Computed values

Task: estimate the DFT (r2SCAN) result for the (110) surface of CuPtSb [F-43m] (8.6 Å film).
Answer: mean density of states in a window of roughly ±0.2 eV centred on E$_{F}$ 0.486 states/eV per atom

Q: What does GAM give for the point defect V$_\text{As}$[0] in orthorhombic GaBAsSb [Pmm2] (32 atoms/cell) (remark: doubtful: a label or description may not fit the structure that was computed)?
A: The mean density of states in a window of roughly ±0.4 eV centred on E$_{F}$ is 0.128 states/eV per atom.

Q: What does DFT (r2SCAN) give for K2P2O5F2 [C2/c]?
A: The theoretical max. energy gap near E$_{F}$ is 5.954 eV and the theoretical energy gap between occupied and unoccupied states is 5.954 eV.

Q: What does HISS give for rhombohedral Al$_{5}$PSb$_{4}$(11$\bar{2}$0) [R3m] (4.3 Å thick film)?
A: The theoretical band-gap energy is 2.42 eV.

Q: What does PBEsol+SOC give for the point defect As$_\text{Te}$ in hexagonal Na$_{3}$TeH [P6$_{3}$/mmc] (1 in every 6 substituted)?
A: The cell spin magnetic moment is 0.971 μB, the maximum local spin moment is 0.278 μB and the maximum absolute local orbital moment is 0.067 μB.

Q: What does DFT (PBEsol) give for a slab model of the (001) surface of AuMg$_{2}$Ba (slab thickness of about 13 Å, surface indexed in the ordered cell)?
A: The work function is 3.20 eV.

Q: What does hybrid DFT (HSE06) give for the point defect O$_\text{P}$ (next to 4 Al) in tetragonal Al$_{4}$InP$_{5}$ [I$\bar{4}$] (1 in every 15 substituted)?
A: The theoretical max. energy gap near E$_{F}$ is 1.605 eV, the cell spin magnetic moment is 1 μB and the maximum local spin moment is 0.030 μB.

Task: estimate the PET-MAD-S 1.6 (machine-learned potential) result for rhombohedral In$_{2}$TeSe [R$\bar{3}$m].
Answer: ΔE$_{f}$ -0.47 eV/atom

Task: estimate the HSE06+D3 result for a 2D form of monoclinic MoWZrS$_{6}$ [Cm] (2-layer slab).
Answer: IP 6.50 eV

Q: What does r2SCAN+SOC give for hexagonal Al$_{3}$RuNb$_{2}$(10$\bar{1}$0) [P6$_{3}$/mmc] (8.9 Å thick film)?
A: The work function is 4.04 eV.

Q: What does DFT (PBEsol) give for the point defect As$_\text{P}$ in rhombohedral In$_{2}$SrP$_{2}$ [R$\bar{3}$m] (1 in every 14 substituted)?
A: The substitutional energy is 0.05 eV.

Q: What does B3LYP give for Hf3ZrS3Se5 [P1]?
A: The theoretical max. energy gap near E$_{F}$ is 1.611 eV and the theoretical energy gap between occupied and unoccupied states is 1.611 eV.

Q: What does hybrid DFT (HSE06) give for trigonal MoNbTi [P3m1]?
A: The theoretical band-gap energy is 0.00 eV.

Task: estimate the r2SCAN-L result for tetragonal IrBaGe [P4/nmm] (remark: doubtful: it includes the strain energy of another functional's geometry).
Answer: ΔE$_{f}$ -0.64 eV/atom

Task: estimate the rMS-RPBEl result for monoclinic Al$_{2}$La$_{8}$Ge(1 0 0) [C2/m] (8.8 Å thick film).
Answer: work function 2.48 eV

Task: estimate the DFT (r2SCAN) result for cubic In$_{7}$Pd$_{3}$ [Im$\bar{3}$m].
Answer: mean density of states in a window of roughly ±0.4 eV centred on E$_{F}$ 0.219 states/eV per atom